DFT results

formula, space group, functional, remark, energy relative to the P4322 order [meV/atom]
ordered Si₀.₅Ge₀.₅, No. 51, LDA, doubtful: it includes the strain energy of another functional's geometry, 0.190